Simulation summary

Formula & Case & Theory & Remark & ETS − E(gas-phase reactant) [eV] \\
\hline
bond-breaking step HCOOH* → CHOH* + oxygen adatom on molybdenum (110) with a preadsorbed N(CH₃)₂ density of 4.5 nm⁻² & cell cross-section 1.12 nm^2 & RPBE//rev-vdW-DF2 & the layer rearranges into a higher form than its reference, and a lower one may exist; any barrier to entering the layer is left out & 0.67 \\
reaction Rh(acac)3* → Rh(CH₃C(O)CHC(CH₂)O)(acac)2* + H* on Rh(211) precovered with 10.1 H per nm² & 1.78 nm² cell, acac: acetylacetonate & RPBE//rev-vdW-DF2 & any barrier to entering the layer is left out & 1.73 \\